[DFT (r2SCAN)] InAuPdSn in P3m1: lowest zone-center optical phonon frequency (negative if imaginary) = 78.26 cm-1, phonon-limited in-plane resistivity ρab at 300 K = 11.91 uOhm cm, phonon-limited electrical resistivity ρc at 300 K = 24.56 uOhm cm, electron-phonon coupling strength λ = 0.731, conduction-electron mean free path at 300 K = 7.798 nm